PBE predicts that ruthenium iridium nickel silicide (RuIr2NiSi8) [Cm] has a mean Ir-site bond distance (CN = 8) of 2.476 angstrom.
PBE+U predicts that silver copper cobalt oxide (Ag8Cu3Co2O10) [Cm] has a volume per atom of 15 Å3/atom.
PW91 predicts that copper diphosphide [P21/c] has a calculated min. direct gap of 0.871 eV.
PBE predicts that ordered Ga0.125Al0.875N [P3m1] (-1.5% biaxial strain in the (0001) plane) has a length of lattice vector a of 3.092 angstrom, a lattice parameter c of 20.35 angstrom, a crystallographic density Dx of 3.652 g/cm3, a mean distance to the closest neighbouring atom of 1.892 angstrom, a shortest Al nearest-neighbour distance of 1.886 angstrom and a longest Al–neighbour distance in the first coordination sphere of 1.909 angstrom.
Stillinger-Weber (force field) gives Cd7SeSTe5 [Cm] a Hill shear modulus of 23.03 GPa, a Hill-averaged Young's modulus of 59.25 GPa, a Poisson's ratio (Hill) of 0.286, a polycrystalline P-wave velocity of 3.653 km/s, a polycrystalline transverse sound velocity of 1.999 km/s and a Debye temperature (elastic) of 209.9 K.
r2SCAN predicts that aluminum indium phosphide (Al5InP6) [P31m] has a volume per atom of 21 Å3/atom.
PBEsol predicts that Ti2AlN MAX phase (+0.5% biaxial strain in the (10-10) plane) has an average DOS within approximately ±0.2 eV of the Fermi level of 0.467 states/eV per atom, a strain energy of 0.755 meV per atom and an average in-plane normal stress (+ tensile, − compressive) of 1.803 GPa.
PBEsol gives titanium vanadium oxide (TiVO4) [Cmmm] (-1.6% biaxial strain in the (100) plane) a magnetic moment per atom of 0.2 Bohr magnetons per atom.
SevenNet-l3i5 (machine-learned potential) gives Bi4PO4I [C2/m] (-2% biaxial strain in the (010) plane) a strain energy of 4.522 meV per atom and an average in-plane normal stress (+ tensile, − compressive) of -1.821 GPa.
r2SCAN+rVV10 gives ordered W0.25Mo0.75O3 [Pm] a calculated min. direct gap of 2.635 eV.
r2SCAN predicts that titanium vanadium niobium silicide (TiV2NbSi4) [Pmm2] has an average DOS within approximately ±0.2 eV of the Fermi level of 0.498 states/eV per atom.
B3LYP gives potassium copper chloride (KCuCl2) [P4/mmm] a calculated min. direct gap of 3.340 eV.
PBE gives the Fe-Cd-Sn compound Fe3CdSn [R3m] an E_form of 0.2 eV/atom.
PET-OMat-S (machine-learned potential) gives V3Sb2Se3 [P-62m] a volume per atom of 21 Å3/atom.
PBE predicts that beta-manganese dioxide [P42/mnm] (remark: not the ground state; doubtful) has an average DOS within approximately ±0.2 eV of the Fermi level of 0.121 states/eV per atom and a spin polarization near the Fermi level of 77.25 %.
r2SCAN predicts that Sb2Fe2Al2O9 [Pbam] has a magnetic moment per atom of 0.0 Bohr magnetons per atom.
PBE gives MgZnNF [P3m1] a Hill shear modulus of 29.59 GPa, a Hill-averaged Young's modulus of 79.17 GPa, a C11 of 128.7 GPa, a C12 of 79.82 GPa, a C13 of 60.81 GPa and a C33 of 92.79 GPa.
r2SCAN gives half-Heusler ScNiBi a calculated min. direct gap of 1.121 eV.
PET-OMAD-S (machine-learned potential) predicts that titanium diselenide [P42/nmc] has an E_form of -0.8 eV/atom.
r2SCAN gives W3TeO12 [Pmm2] a calculated E_gap of 1.8 eV.
PBEsol predicts that Sn2CGe [Pm] has a length of lattice vector a of 6.302 angstrom, a b-axis lattice constant of 2.790 angstrom, a lattice parameter c of 8.856 angstrom, a crystallographic density Dx of 6.966 g/cm3, a mean distance to the closest neighbouring atom of 2.216 angstrom and a cell angle beta (conventional cell) of 99.63 °.
PBEsol+D3 gives sodium lutetium sulfide [R-3m] (+3.6% shear strain between [1-100] and [11-20]) a calculated min. direct gap of 2.829 eV.
r2SCAN gives Al2CTe [R3m] (+4.5% shear strain between [1-100] and [0001]) a calculated min. direct gap of 0.941 eV.
PBEsol predicts that ordered Ga0.5Al0.5As0.5Sb0.5 [R3m] (+4.5% shear strain between [1-100] and [11-20]) has a calculated E_gap of 0.2 eV.
PBE gives RuPt4 [I4/mmm] (+1.5% biaxial strain in the (001) plane, other dimensions held) a mean distance to the closest neighbouring atom of 2.762 angstrom, a shortest Pt nearest-neighbour distance of 2.731 angstrom and a longest Pt–neighbour distance in the first coordination sphere of 2.867 angstrom.
PET-OMAD-S (machine-learned potential) gives cobalt nickel silicide (Co3NiSi8) [Pm-3m] (-4.5% biaxial strain in the (110) plane) a strain energy of 58.80 meV per atom and an average in-plane normal stress (+ tensile, − compressive) of -18.40 GPa.
GLLB-SC predicts that calcium lead telluride (CaPbTe2) [P4/mmm] has an electron band mass of 0.16 m_e.
PBEsol gives CoNi3SiV3 [Pm] a magnetic moment per atom of 0.2 Bohr magnetons per atom.
PET-OMat-S (machine-learned potential) gives Bi2CdS4 [I-42d] (at 8 GPa) a volume per atom of 20 Å3/atom.
PBE predicts that strontium chromium silicide (SrCrSi2) [I4/mmm] (at 4 GPa) has a length of lattice vector a of 3.534 angstrom, a lattice parameter c of 24.67 angstrom, a crystallographic density Dx of 4.221 g/cm3, a mean distance to the closest neighbouring atom of 2.597 angstrom and a mean Cr-site bond distance (CN = 4) of 2.422 angstrom.
PBE gives a sheet of HfZrSn4S12 (+4% uniaxial strain along a shortest lattice vector) a conduction band minimum below the vacuum level of 5.6 eV.
WC predicts that MoReS4 [P-6m2] (at 4 GPa) has a calculated E_gap of 0.0 eV.